1. oxygen vacancy (V_O) in the vicinity of the HfO2/Si(001) interface, 1.1 Å into the amorphous HfO2 from interface 1, the upper (001) face of Si against HfO2, total charge +2, reaction: H in the O vacancy + H on a nearby anion → the vacancy + H2: HISS (remark: one path at one site in one model; not checked against measurements) activation barrier in the forward direction 3.11 eV, activation energy for the reverse reaction, E_a,r 0.05 eV, reaction energy, ΔE 3.06 eV